Calculated properties

[HSE06 on r2SCAN geometries] reduced-density amorphous InGaZnO4 (ρ = 5.53 g cm⁻³), O atom (bonded to 1 Ga and 3 Zn at 1.90 to 2.08 Å), non-defective cell, melt-quench realization 3 (remark: such values missed their lab check; a learned potential made the glass): ¹⁷O quadrupolar coupling constant C_Q = 1.74 MHz